Simulation summary

crystal & symmetry & system & method & remark & result \\
\hline
NbI3 & P63/mcm & - & r2SCAN+rVV10//rev-vdW-DF2 & has imaginary modes; open d shells are described poorly without a U; only collinear orders in a small cell were searched & net magnetic moment per formula unit 0.00 μB; largest atomic moment 1.17 μB \\
the Σ7 (321)[-111] symmetric tilt grain boundary in diamond-cubic C & - & - & PBEsol & from thin grains and few k-points, so it can be tenths of an eV off; the cell has a built-in field & highest occupied level relative to the bulk valence band maximum -0.12 eV; lowest empty level relative to the bulk conduction band minimum -0.40 eV \\
gas-phase reaction CoBr2 → CoBr + Br & - & - & a collision-limit estimate on PBE0-D3(BJ) & not checked against measurements & log10 of an upper bound on the high-pressure rate constant in s⁻¹ (200 °C) -23.1; log10 of an upper bound on the high-pressure rate constant in s⁻¹ (300 °C) -16.2; log10 of an upper bound on the high-pressure rate constant in s⁻¹ (400 °C) -11.3 \\
HCl/β-Ga$_{2}$O$_{3}$(010) (reconstructed, initially bare, HCl coverage 15.3 nm⁻²) & - & 1.37 nm² cell & r2SCAN+rVV10 & a rebuilt layer, which a real surface needn't reach; from a provisional projection & mean ICOHP of the intact back bonds to Ga before the modification (surface O bonded to 1 H of the added atoms) -5.60 eV; mean ICOHP of the intact back bonds to Ga after the modification (surface O bonded to 1 H of the added atoms) -4.98 eV \\
the gas-phase dissociative electron attachment e⁻ + Zr(NH2)(NMe2)2 → Zr(NMe2)2⁻ + NH2 & - & - & B2GP-PLYP-D3(BJ)//ωB97X-D3(BJ) & not checked against measurements; spin-contaminated & thermochemical threshold energy at 0 K 4.18 eV \\
decomposition step of surface-bound cyclic C(CHCH$_{2}$)CHCHCHCH to cyclic C(CHCH)CHCHCHCH plus adsorbed H on Ni(111) & - & - & harmonic transition-state theory on RPBE//rev-vdW-DF2 & - & log10 of the forward rate constant in s⁻¹ (200 °C) 6.6; log10 of the forward rate constant in s⁻¹ (300 °C) 7.7; log10 of the forward rate constant in s⁻¹ (400 °C) 8.5; log10 of the backward rate constant in s⁻¹ (300 °C, per site at unit coverages) 7.8 \\
clean (110) facet of W & - & reaction Mo(cht)(CO)3 → C10H7MoO3* + H* (by C-H scission; Mo(cht)(CO)3 = tricarbonyl(cycloheptatriene)molybdenum) at a full inhibitor layer of trimethoxy(propyl)silane (bound by Si(nPr)(OMe)3 → SiC5H13O2* + CH2O* + ½ H2; 2.0 per nm²), 1.48 nm² cell, gas at 10 Pa & transition-state theory on rev-vdW-DF2//r2SCAN+rVV10 & not checked against measurements; an unconfirmed saddle; the inhibitors move aside, over an unknown barrier; with estimated vibrations & log10 of the rate constant of the reaction from the adsorbed state in s⁻¹ (250 °C) -9.2 \\
interstitial N$_{2}$ in amorphous InGaZnO_x (In:Ga:Zn = 2:1:2) & - & at a site beside a void where it rests at charge 0 as an N2 molecule, with N bonded to no metal, and N bonded to no metal, Fermi level at the conduction band minimum, against N2 gas & HSE06 (relaxed in HSE06) & a learned potential made the glass; not checked against measurements; without dispersion; one site in one model & formation energy (charge 0) 0.45 eV \\
OH-terminated amorphous HfO$_{2}$ (6.7 OH nm⁻²) & - & inhibitor layer of 2,2,6,6-tetramethyl-3,5-heptanedione (enol) (bound by Hthd + OH* → C11H19O2* + H2O), 1.19 nm² cell & optB88-vdW//r2SCAN+rVV10 & r2SCAN+rVV10 missed its lab check on layers' densities and losses; one patch of a glass that a learned potential made & reaction energy per added molecule (from 0 to 0.8 per nm²) -0.99 eV; reaction energy per added molecule (from 0.8 to 1.7 per nm²) -1.06 eV; reaction energy per added molecule (from 1.7 to 2.5 per nm²) 1.71 eV \\
4H-carborundum & - & Va$_{C}$–Ti$_{Si}$, 4H polytype, charge +1, spin 1/2, on the hexagonal site of C and the quasi-cubic site of Si, about Cs symmetry, nucleus: Si with 4 C at 1.88 to 1.93 Å, 4.79 Å from the atom with the most spin & PBEsol on HSE06 geometries & the isotropic part lacks core polarization & isotropic ²⁹Si hyperfine coupling a -19.8 MHz; axial ²⁹Si hyperfine coupling b (A∥ = a + 2b) -2.85 MHz \\
c-boron nitride & - & Si$_{B}$, charge +1 & HSE06 (partly with r2SCAN force constants) + T-matrix & not checked against measurements; the defect's scattering is probably a little low; a weak resonance can come from the cell's size & resonant phonon-scattering frequency 12 THz \\
polar Pca2₁ phase of Hf$_{0.5}$Zr$_{0.5}$O$_{2}$ with 6.25 cat.% Si & - & (001) film at -3% biaxial strain, one quasi-random Hf15Zr15Si2O64 cell, uniform polarization reversal through the tetragonal structure & r2SCAN+rVV10 & this method missed its lab check; real films switch at far lower fields & intrinsic coercive field from the path's steepest slope (forward) 24.7 MV/cm; intrinsic coercive field from the path's steepest slope (backward) 17.6 MV/cm \\
hydroxylated wurtzite ZnO(0001), with 5.6 bridging OH per nm² & - & reaction O-H* + O-Sn(NMe2)3* → (O)2Sn(NMe2)2* + HNMe2 (later ligand exchange; following O-H* + Sn(NMe2)4 → O-Sn(NMe2)3* + HNMe2; the grafted Sn is bonded to one O and one OH of the surface), 1.08 nm² cell & HSE06-D3(BJ)//r2SCAN+rVV10 & not checked against measurements; the polar slab has an unscreened field & reaction energy (to the separated products) 0.48 eV; reaction energy (to the adsorbed products, before desorption) -0.32 eV; desorption energy of the gaseous product 0.81 eV \\
Cl-terminated Si(100)-(2×1), one Cl per dimer atom & - & etch step (*Si)SiCl3 → *SiCl + SiCl2(g) (SiCl2 leaving; once the site has reacted with 2 Cl2; Ge in place of one of the site's Si neighbours), 1.18 nm² cell & ωB97M-V//r2SCAN+rVV10 & r2SCAN+rVV10 missed its lab check on desorption; includes the strain of a crowded layer & reaction energy (to the separated products) 0.89 eV; desorption energy of the gaseous product 0.20 eV \\
gaseous IF6 & - & name: iodine hexafluoride & binary-encounter-Bethe (BEB) theory on Hartree-Fock orbitals with an ωB97M-V threshold & not checked against measurements; its ionization threshold is unsure & total electron-impact ionization cross section at 12 eV 0.0228 Å²; total electron-impact ionization cross section at 15 eV 0.104 Å²; total electron-impact ionization cross section at 20 eV 0.374 Å²; total electron-impact ionization cross section at 30 eV 2.78 Å²; total electron-impact ionization cross section at 50 eV 5.97 Å²; total electron-impact ionization cross section at 70 eV 7.52 Å² \\
intermediate in the aqueous cleavage of the Si-C bond of Si(OSiH3)(OH)2-CH3 (a cluster model of a low-k organosilicate) by OH⁻ & - & 3 further explicit waters, etchant at 1 mol/L, associative path; at this point: adduct & B3LYP-D4/C-PCM & - & Si-C distance (bond to the leaving group) 1.884 Å \\